Simulation summary

Task: estimate the r2SCAN result for Ag₈AuIn₂ [No. 12].
Answer: mean Bader charge (Ag) -0.04 e, mean Bader charge (Au) -0.39 e and mean Bader charge (In) 0.37 e

Q: What does r2SCAN give for Mn₄AuGeN₂ [No. 187]?
A: The mean Bader charge (Mn) is 1.13 e, the mean Bader charge (Au) is -0.72 e, the mean Bader charge (Ge) is -0.56 e and the mean Bader charge (N) is -1.61 e.

Task: estimate the r2SCAN+rVV10 result for InSn₂Bi [No. 59].
Answer: mean Bader charge (In) 0.21 e, mean Bader charge (Sn) -0.01 e and mean Bader charge (Bi) -0.19 e

Q: What does r2SCAN give for Y₃CoC₄ [No. 71]?
A: The mean Bader charge (Y) is 1.71 e, the mean Bader charge (Co) is -0.11 e and the mean Bader charge (C) is -1.26 e.

Task: estimate the r2SCAN+U+rVV10 result for BaAgMnCl6 [P-31c].
Answer: mean Bader charge (Ag) 0.78 e, mean Bader charge (Ba) 1.63 e, mean Bader charge (Mn) 1.52 e and mean Bader charge (Cl) -0.66 e

Q: What does r2SCAN+U give for Cu₅FeO₈ [No. 216]?
A: The mean Bader charge (Cu) is 1.31 e, the mean Bader charge (Fe) is 1.85 e and the mean Bader charge (O) is -1.05 e.

Task: estimate the r2SCAN result for LiAgCu2O2 [Ibam].
Answer: mean Bader charge (Li) 0.90 e, mean Bader charge (Ag) 0.38 e, mean Bader charge (Cu) 0.56 e and mean Bader charge (O) -1.20 e

Task: estimate the r2SCAN+rVV10 result for C₁₁H₁₄N₂OS [No. 2].
Answer: mean Bader charge (C) 0.22 e, mean Bader charge (H) 0.11 e, mean Bader charge (O) -1.22 e, mean Bader charge (N) -1.32 e and mean Bader charge (S) -0.03 e